{"compound": "Y₄PtIn₃", "system": "(110) slab, thickness: approx. 10 Å, indexing: ordered cell, substitution: Sc for outermost Y", "method": "r²SCAN", "work function [eV]": 3.83}
{"compound": "tetragonal HfTaC₂ (100)", "space_group": "P4/nmm", "system": "film thickness 9.6 Å", "method": "optB88-vdW", "work function [eV]": 4.01}
{"compound": "monoclinic CuNiO₂ (100)", "space_group": "C2/m", "system": "film thickness 4.8 Å", "method": "r²SCAN", "remark": "doubtful", "work function [eV]": 4.61}
{"compound": "ZrPtSSe3", "system": "Y substituting for Zr in a sheet, 1 in 6", "method": "r²SCAN", "remark": "doubtful", "work function [eV]": 5.78}
{"compound": "Ag3Cu", "system": "(0001) film, about 9 Å thick", "method": "TM", "work function [eV]": 4.56}
{"compound": "monoclinic Zr₂NbSe₆", "space_group": "C2/m", "system": "2D sheet, number of layers: 2", "method": "r2SCAN+D3(BJ)", "work function [eV]": 5.24}
{"compound": "Sn₃TeSe₈", "system": "bismuth substituting for selenium (Bi_Se) (next to 3 Sn) in a sheet, substitution level 1/24", "method": "LDA", "remark": "doubtful", "work function [eV]": 5.72}
{"compound": "BaMg2AgSi", "space_group": "I4mm", "system": "(100) surface, 9.1 Å film", "method": "LDA", "work function [eV]": 3.28}
{"compound": "tetragonal FeNi₆ (100)", "space_group": "I4/mmm", "system": "film thickness 4.9 Å", "method": "r²SCAN", "remark": "doubtful: the cells may differ in a second way, such as a distortion that only some of them made, so their differences needn't come from the stated change", "work function [eV]": 4.28}
{"compound": "tetragonal Pt₂AgGa₂ (100)", "space_group": "P4/mbm", "system": "film thickness 11.1 Å", "method": "HSE06", "work function [eV]": 4.99}
{"compound": "tetragonal Mg₃TaPd₄ (110)", "space_group": "P4/mmm", "system": "film thickness 8.3 Å", "method": "r²SCAN", "work function [eV]": 4.14}
{"compound": "Y₆Ru₅Ag", "system": "(001) slab, ≈7-Å-thick layer, film plane {110} in the underlying cubic frame", "method": "HSE06", "work function [eV]": 3.77}
{"compound": "SrCaGa2", "system": "(010) film, about 8 Å thick (on the ordered crystal's own axes), with Ba for the outermost Ca", "method": "vdW-DF-C09", "work function [eV]": 1.51}
{"compound": "Fe3Pt2", "system": "(001) film, about 9 Å thick ({100} on the underlying cubic axes), with Ru for the outermost Fe", "method": "PBEsol", "work function [eV]": 5.34}
{"compound": "Y₂PtIn", "system": "(110) slab, thickness: approx. 10 Å, indexing: ordered cell, substitution: Cd for outermost In", "method": "HSE06", "remark": "doubtful: this k-mesh is coarse for a metal", "work function [eV]": 3.37}
{"compound": "hexagonal Mo₂CSi (112̄0)", "space_group": "P6̄m2", "system": "film thickness 8.9 Å", "method": "r²SCAN", "work function [eV]": 4.23}
{"compound": "hexagonal Ti₃AsSe₃ (101̄0)", "space_group": "P6₃/m", "system": "film thickness 8.5 Å", "method": "rMS-RPBEl", "work function [eV]": 4.24}
{"compound": "tetragonal WRhPt (110)", "space_group": "I4mm", "system": "film thickness 9.7 Å", "method": "r²SCAN", "work function [eV]": 4.89}
{"compound": "tetragonal Ca₅Pd₄Ag (110)", "space_group": "P4/mmm", "system": "film thickness 7.4 Å", "method": "LDA", "work function [eV]": 3.43}
{"compound": "cubic Cs₂BiF₆ (111)", "space_group": "Fm3̄m", "system": "film thickness 10.7 Å", "method": "r²SCAN", "work function [eV]": 5.58}
{"compound": "tetragonal Fe₄Ge (110)", "space_group": "I4/m", "system": "film thickness 4.4 Å", "method": "HSE06", "work function [eV]": 3.79}
{"compound": "monoclinic Sc₄FeTe (010)", "space_group": "C2/c", "system": "film thickness 12.1 Å", "method": "r²SCAN", "work function [eV]": 3.19}
{"compound": "cubic GdCu₂In (110)", "space_group": "Fm3̄m", "system": "film thickness 4.6 Å", "method": "PBEsol+SOC", "work function [eV]": 3.23}
{"compound": "monoclinic HfNbSn₂S₈", "space_group": "Pm", "system": "2D sheet, number of layers: 2", "method": "HSE06+D3(BJ)", "remark": "doubtful", "work function [eV]": 5.77}